Computed values

RuO3 adsorbed on Ru(10-11) by detailed balance with unit sticking on optB88-vdW//rev-vdW-DF2 (remark: the same calculation in rev-vdW-DF2 missed its lab check on binding energies) -> log10 of the thermal desorption rate constant k_des in s⁻¹ at 200 °C -40.0, log10 of the thermal desorption rate constant k_des in s⁻¹ at 300 °C -29.8, log10 of the thermal desorption rate constant k_des in s⁻¹ at 400 °C -22.7
SiHCl₃/Mo(321) adsorption system by detailed balance with unit sticking on optB88-vdW//rev-vdW-DF2 (remark: the same calculation in rev-vdW-DF2 missed its lab check on binding energies; some starts fell apart, so it may be short-lived) -> log10 of the thermal desorption rate constant k_des in s⁻¹ at 200 °C 6.7, log10 of the thermal desorption rate constant k_des in s⁻¹ at 300 °C 8.2, log10 of the thermal desorption rate constant k_des in s⁻¹ at 400 °C 9.3